Q: What does HSE06 hybrid DFT give for interstitial O near the a-Al2O3/a-In3GaZn2O8 interface (0.3 Å inward from interface 1 in amorphous Al2O3, bonded to 3 Al at q = 0 and to 3 Al + 1 In at q = -2) (remark: one site in one model; the defect moves or rebonds away from this site; its depth differs with its charge; this method missed its lab check)?
A: The Fermi-contact term A_iso for O-17, atom of highest spin density, q = -1 is -49.8 MHz.

Task: estimate the HSE06 hybrid DFT result for interstitial O near the a-ZrO2/a-Al2O3 interface (distance to interface 1 = 5.5 Å, in a-Al2O3, local coordination 2 Al + 1 O at q = 0, 4 Al at q = -2) (remark: one site in one model; this method missed its lab check).
Answer: Fermi-contact term A_iso for O-17, atom of highest spin density, q = -1 -44.3 MHz

Q: What does HSE06 hybrid DFT give for substitutional Zn on an Hf site near the amorphous HfO2/amorphous In3GaZn2O8 interface (distance to interface 2 = 0.9 Å, in a-HfO2, O coordination number 8) (remark: one site in one model; this method missed its lab check)?
A: The Fermi-contact term A_iso for O-17, atom of highest spin density, q = +1 is -68.6 MHz.

Q: What does HSE06 hybrid DFT give for interstitial O near the a-Al2O3/a-InGa3Zn2O8 interface (interface 1, depth 5.8 Å (a-InGa3Zn2O8), coordinated by 1 O at charge +2 and by 1 Ga, 2 In, 1 Zn at charge -2) (remark: one site in one model; the defect moves or rebonds away from this site; its depth differs with its charge; this method missed its lab check)?
A: The Fermi-contact term A_iso for O-17, atom of highest spin density, q = -1 is -51.6 MHz.

Q: What does HSE06+D3(BJ) give for interstitial O near the interface of amorphous HfO2 on monolayer WS2 (0.1 Å into the monolayer WS2 from interface 1, bonded to 1 S at charge 0, bonded to 1 H + 1 Hf at charge -2) (remark: one site in one model; its depth differs with its charge; this method missed its lab check)?
A: The Fermi-contact term A_iso for O-17, atom of highest spin density, q = -1 is -47.9 MHz.

Task: estimate the HSE06 hybrid DFT result for interstitial O near the a-HfO2/a-In2O3 interface (2.4 Å deep in amorphous HfO2 measured from interface 1, +2 state with 1 Hf and 2 O neighbours, -2 state with 2 Hf and 2 In neighbours) (remark: one site in one model; the defect moves or rebonds away from this site; this method missed its lab check).
Answer: Fermi-contact term A_iso for O-17, atom of highest spin density, q = +1 -80.1 MHz

Q: What does HSE06 hybrid DFT give for interstitial O near the a-HfO2/a-Al2O3 interface (distance to interface 1 = 4.9 Å, in a-Al2O3, local coordination 2 Al + 1 O at q = 0, 3 Al at q = -2) (remark: one site in one model; the defect moves or rebonds away from this site; its depth differs with its charge; this method missed its lab check)?
A: The Fermi-contact term A_iso for O-17, atom of highest spin density, q = -1 is -58.2 MHz.

Task: estimate the HSE06 hybrid DFT result for interstitial O near the a-HfO2/a-InGa3Zn2O8 interface (2.5 Å deep in amorphous HfO2 measured from interface 1, +2 state with 2 Hf and 1 O neighbours, -2 state with 3 Hf and 1 Zn neighbours) (remark: one site in one model; the defect moves or rebonds away from this site; this method missed its lab check).
Answer: Fermi-contact term A_iso for O-17, atom of highest spin density, q = +1 -45.3 MHz

Q: What does HSE06 hybrid DFT give for an N dangling bond (backed by three Ga) with S in place of the N near the interface of SiO2 on the polar faces of GaN (1.1 Å into the GaN from interface 2, the N face, (000-1), of GaN against SiO2) (remark: one site in one model; this method missed its lab check)?
A: The Fermi-contact term A_iso for O-17, atom of highest spin density, q = +1 is -71.9 MHz.